DFT results

Calculations on single ruthenium adatom on suspended monolayer HfSe2 (1T polytype) without defects (as adsorbed) with r²SCAN+rVV10 yield a Bader charge of Ru of 0.00 e, a Hirshfeld moment of Ru of 1.53 μB, a net spin moment of 2 μB, a shortest Ru-Se distance of 2.42 Å and a shortest Ru-Hf distance of 2.88 Å.

Calculations on Si on Ga's site next to interstitial O in β-Ga2O3 (space group C2/m) (charge 0, spin 1/2, on the Ga site with 4 O at a mean 1.84 Å, about C1 symmetry, nucleus: O with 1 Si at 1.76 Å, 2 Ga at 1.92 to 2.02 Å and 1 O at 2.01 Å, 2.01 Å from the atom with the most spin) with DD-PBE0 on HSE06 geometries (remark: this charge is never the stable one) yield an isotropic ¹⁷O hyperfine coupling a of -59.4 MHz, an axial ¹⁷O hyperfine coupling b (A∥ = a + 2b) of -44.1 MHz and a net spin on the atom (in its Voronoi cell) of 0.243 electrons.